{"compound": "RhAl", "space_group": "Pm-3m", "system": "Br trapped at a vacancy of Al, Br next to 8 Rh and 6 Al", "method": "r²SCAN+rVV10 on rescaled r²SCAN geometries", "remark": "not checked against measurements; the small cell strains the interstitial, raising its energy", "binding energy of interstitial Br to the vacancy (positive if they attract, without zero-point energy) [eV]": 5.95, "binding energy of interstitial Br to the vacancy (positive if they attract, with zero-point energy from r2SCAN) [eV]": 5.97}
{"compound": "MoN", "space_group": "Pnma, orthorhombic", "system": "bromine trapped by the molybdenum vacancy, Br with 5 Mo and 6 N neighbors, host N shifted to off-lattice positions", "method": "r²SCAN+rVV10 on rescaled r²SCAN geometries", "remark": "not checked against measurements; the small cell strains the interstitial, raising its energy; the small cell strains the trapped impurity, raising its energy", "binding energy of interstitial Br to the vacancy (positive if they attract, without zero-point energy) [eV]": 2.54, "binding energy of interstitial Br to the vacancy (positive if they attract, with zero-point energy from r2SCAN) [eV]": 2.55}